Calculated properties

LAK on r2SCAN geometries gives a Zn atom (neighbours O at 1.90, 1.94 and 2.07 Å; nearest metal Zn at 2.76 Å; 1.7 Å from the defect) at an O vacancy (charge +1; the missing O was bonded to 1 In and 3 Zn; nearest metals Zn at 1.7 Å, Zn at 1.7 Å, Zn at 1.9 Å, In at 2.4 Å and Ga at 3.6 Å) in amorphous phase of In-Ga-Zn-O with 1:1:4 cation stoichiometry (remark: not checked against measurements; a learned potential made the glass; the isotropic part lacks core polarization; this form is never the stable one in HSE06) a ⁶⁷Zn Fermi contact coupling constant of 49.4 MHz, a ⁶⁷Zn hyperfine tensor eigenvalue closest to zero of 38.8 MHz, a zinc-67 principal hyperfine parameter A of intermediate magnitude of 46.0 MHz and a ⁶⁷Zn HFC tensor principal value of greatest magnitude of 63.2 MHz.
hybrid DFT (HSE06) predicts that a C–H defect pair (C_N–H_i) in sinoite (disilicon dinitride oxide) (charge -1, spin 1/2, about C1 symmetry, nucleus: Si with 1 O at 1.64 Å, 2 N at 1.73 to 1.74 Å and 1 C at 1.77 Å, 2.21 Å from the atom with the most spin) (remark: this charge is never the stable one; the isotropic part lacks core polarization) has a ²⁹Si principal hyperfine coupling constant (smallest in magnitude) of -5.90 MHz, a ²⁹Si A-tensor principal component of second-largest magnitude of -7.13 MHz and a largest-magnitude principal value of the ²⁹Si hyperfine tensor of -13.2 MHz.
r2SCAN+rVV10 gives a ferroelectric Pca2_1 Hf0.5Zr0.5O2(111) film sandwiched between Ru(0001) electrodes under short-circuit conditions (6 cation planes thick, ordered alloy, hcp Ru strained to fit the film, abrupt single-domain model, polarization counted from cubic fluorite, polarized from bottom to top, with one O vacancy just above cation plane 4 from the bottom (by its place in the cubic fluorite), on a site that is threefold in the bulk, one per 45 Å², neutral cell, planes counted from the interface that the polarization points away from) (remark: not checked against measurements) a Fermi-level-referenced band shift from the defect at cation plane 1 of -0.08 eV, a Fermi-level-referenced band shift from the defect at cation plane 2 of -0.20 eV, a Fermi-level-referenced band shift from the defect at cation plane 3 of -0.36 eV, a Fermi-level-referenced band shift from the defect at cation plane 4 of -0.39 eV, a Fermi-level-referenced band shift from the defect at cation plane 5 of -0.28 eV and a Fermi-level-referenced band shift from the defect at cation plane 6 of -0.05 eV.
r2SCAN+rVV10 gives the ligand transfer F* + AlCl(CH3)2 → Cl* + AlF(CH3)2, which hands Cl to a top Al atom (originally bonded to 3 O and 3 F; already with 2 Cl in place of as many F) on fluorinated α-Al2O3(0001), with 15.3 F per nm² (1.37 nm² cell) (remark: not checked against measurements; a state may be metastable) a reaction energy from the separated reactants to the separated products, in the surface's lowest form found of 1.22 eV.
r2SCAN-D4//ωB97X-D3(BJ) predicts that the ReO2 + H⁺ + 2e⁻ channel in the electron ionization of gas-phase ReO2H (remark: not checked against measurements; a ground state's spin is unsure) has a thermochemical threshold at 0 K of 16.89 eV.
ωB97M-V/SMD//B3LYP-D4 with no outer waters gives the aqueous conversion of [Si(C4H4O5)(OH)2(H2O)] (trigonal bipyramidal, singlet, ligand bound by 1 alcohol O and 1 carboxyl O, protonated at carboxyl O) to [Si(C4H4O5)(OH)2] (tetrahedral, singlet, ligand bound by 1 alcohol O and 1 carboxyl O, protonated at carboxyl O) (balanced by liquid water; ligand, in any protonation state: L-malate) (remark: not checked against measurements) a ΔG° at 25 °C of -3.2 kJ mol⁻¹.
r2SCAN-D4//PBE0-D3(BJ) gives gaseous Ni(Me-amd)2 (Me-amd: N,N'-dimethylacetamidinato) a singlet → triplet spin-state energy ΔE of 34.2 kJ mol⁻¹.
DFT (r2SCAN) gives an In atom (with a share of the trapped electrons; neighbours O at 2.12, 2.19, 2.20, 2.23 and 2.29 Å; nearest metal Zn at 3.06 Å; 2.15 Å from the defect) at an O vacancy (charge 0; the missing O was bonded to 2 In and 1 Ga; nearest metals Ga at 1.8 Å, In at 2.1 Å, In at 2.6 Å, In at 3.1 Å and In at 3.2 Å) in amorphous In-Ga-Zn oxide (In:Ga:Zn = 10:1:1) (remark: such values missed their lab check, which had only other elements; a learned potential made the glass; it may ionize in a larger cell) a C_Q(¹¹⁵In) of -165 MHz and a quadrupole asymmetry parameter η of 0.67.
ωB97X-D3(BJ) predicts that the gas-phase reaction BCl3 + HN(CH3)2 → BCl2N(CH3)2 + HCl has a R_B–Cl (reacting bond in reactant 1) of 1.74 angstrom, a B–Cl Mayer bond order in the first reactant (reacting bond) of 1.33, a Hirshfeld charge q_B in reactant 1 of 0.16 e, a separation between the H and N atoms of the second reactant's reacting bond of 1.01 angstrom and a MBO(H–N) for the reacting bond in the second reactant of 0.98.
ωB97X-D3(BJ) predicts that gaseous NiOI⁻ (triplet, anion of: iodooxonickel) has a harmonic wave number ν̃ of vibration 1 of 4 in order of increasing energy of 111 1/cm, a harmonic wave number ν̃ of vibration 2 of 4 in order of increasing energy of 114 1/cm, a harmonic wave number ν̃ of vibration 3 of 4 in order of increasing energy of 212 1/cm and a harmonic wave number ν̃ of vibration 4 of 4 in order of increasing energy of 884 1/cm.
rev-vdW-DF2 gives bond cleavage in adsorbed AlH(N(CH3)3) yielding the adsorbates AlH and N(CH3)3 on aluminum-terminated Al3Ta(110) (remark: this method puts whole depositions too far uphill) an energy of reaction with all species adsorbed separately of 0.12 eV.
HSE06 ΔSCF on r2SCAN geometries gives F on O's site next to interstitial F in monoclinic HfO2 (P21/c) (charge 0, on the O site with 3 Hf at 2.04 to 2.14 Å, atom: F with 3 Hf at 2.19 to 2.32 Å, 1 F at 2.21 Å and 5 O at 2.37 to 2.60 Å, part of the defect) (remark: such values missed their lab check, which had only other elements) a F 1s XPS chemical shift vs. F on the O site (q = +1) of -1.10 eV.
r2SCAN+rVV10 predicts that wurtzite Al0.75Sc0.25N with Mg on 6.25% of the cation sites and compensating vacancies on 2.08% of the N sites (stress-free, one quasi-random Al33Sc12Mg3N47 cell) has a volume per cation of 22.79 Å³, a lattice constant ratio (c/a) of 1.537 and an internal parameter u averaged over the cell of 0.3983.
PBE0-D3(BJ) predicts that the gas-phase reaction InCl2(NCO) → InCl2 + NCO has a d(In-N) to the leaving ligand in the reactant of 2.006 angstrom, a total bond order to the leaving ligand (Wiberg-Mayer analysis) of 0.73, a relaxed force constant of the dissociating bond of 264 N/m, an atoms-in-molecules (AIM) charge on the leaving ligand in the reactant of -0.61 e and a ΔE_elec for dissociation into unrelaxed fragments of 345 kJ mol⁻¹.
DFT (LDA) gives HfO2 with the monoclinic P21/c structure, Al acceptors on 6.25% of the cation sublattice, O-site vacancies (1.56%) providing charge compensation (epitaxial constraint: polar phase (001), biaxial strain +3%, orientation of lowest energy for this phase, 1 SQS, Hf30Al2O63) (remark: not checked against measurements) a mean static dielectric constant at fixed strain of 17.4, an out-of-plane static dielectric constant at constant strain, long and twofold axes lying in the film plane of 19.2, an average high-frequency dielectric constant ε_∞ of 4.84, a smallest eigenvalue of the static ε_r tensor at zero strain change of 15.0, an intermediate principal static dielectric constant at constant strain of 17.9 and a highest principal static relative permittivity at constant strain of 19.4.
rev-vdW-DF2 on r2SCAN+rVV10 geometries predicts that the reaction Si-O + HF → Si-F + H-O of one molecule with one Si-O bond in fluorosilicate glass (SiOF) with 7 atomic percent fluorine (model composition Si36F8O68) (one bond chosen for product stability, 1.63 Å long, coordination 4 O at the attacked Si and 2 Si at the leaving O, angle at that O 123°) (remark: barely checked against measurements; the glass is a bond-switching model; probably about 0.2 eV too low, to judge by coupled cluster on molecules) has a transition state energy E_TS (referenced to the free gas and pristine glass) of 0.71 eV and an activation energy relative to the molecule's lowest-energy state next to the bond of 1.04 eV.
ωB97M-V//ωB97X-D3(BJ) predicts that the gas-phase dissociation SiF2ClI⁻ → SiF2I + Cl⁻ (remark: not checked against measurements) has a dissociation energy at 0 K of 2.23 eV.
rev-vdW-DF2 predicts that PhMe adsorbed on Mo(110) has a shortest C–Mo bond length between adsorbate and surface of 2.18 angstrom and a longest carbon-carbon bond length in the adsorbate of 1.51 angstrom.
transition-state theory on r2SCAN+rVV10 predicts that the reaction SiHCl3(g) → SiHCl2* + Cl* (dissociative adsorption) at the two atoms of one dimer (bare Ge and bare Ge) on otherwise hydrogen-covered germanium (001)-(2×1) surface (2.56 nm² surface cell) (remark: this method missed its lab check on barriers) has a log10(rate/s⁻¹) per free site from the gas at 1 Torr, 300 °C of 0.5, a log10(rate/s⁻¹) per free site from the gas at 1 Torr, 400 °C of 0.6, a log10(rate/s⁻¹) per free site from the gas at 1 Torr, 500 °C of 0.7, a log10[k(300 °C)/s⁻¹], starting from the adsorbed state of 8.6, a log10[k(400 °C)/s⁻¹], starting from the adsorbed state of 9.1 and a log10[k(500 °C)/s⁻¹], starting from the adsorbed state of 9.4.
rev-vdW-DF2 gives the reaction Ir(acac)(CO)2* → Ir(CH3C(O)CC(CH3)O)(CO)2* + H* on Ir(111) precovered with 7.4 O per nm² (1.61 nm² cell, acac: acetylacetonate) a length of the breaking C-H bond in the transition state of 1.51 angstrom, an imaginary frequency of the transition state (magnitude, rigid slab) of 697 1/cm, a net Bader charge of the adsorbate at the transition state of 0.03 e and a ΔZPE‡ (forward) of -0.19 eV.
PBE0-D3(BJ)//ωB97X-D3(BJ) predicts that gaseous BeCl2 (name: beryllium dichloride) (remark: not checked against measurements) has a first vertical ionization energy of 11.84 eV, an adiabatic IE of 11.85 eV, an adiabatic electron affinity of 0.39 eV and an E(neutral) − E(anion) at the anion's equilibrium geometry of 1.42 eV.
CCSD(T)//ωB97X-D3(BJ) gives the gas-phase protolysis CoCp(CO)2 + CH3OH → Co(CH3O)(CO)2 + CpH (remark: the same calculation in ωB97M-V missed its lab check on transition metals' reaction enthalpies) a ΔH_rxn at 298 K of 211.8 kJ mol⁻¹.
ωB97M-V//ωB97X-D3(BJ) gives the gas-phase dissociative electron attachment e⁻ + IrI → Ir + I⁻ (remark: not checked against measurements) a thermochemical threshold at 0 K of -0.35 eV.
r2SCAN+rVV10 predicts that initially bare wurtzite ZnO(10-10), after replacing 3.0 O per nm² by 2 Br each (1.34 nm² cell) (remark: a rebuilt layer, which a real surface needn't reach) has a mean q_Bader(Zn) before modification, lifted surface Zn bonded to 2 added Br atoms of 1.24 e and a mean Bader charge of lifted surface Zn bonded to 2 Br from the added atoms, after modification of 1.16 e.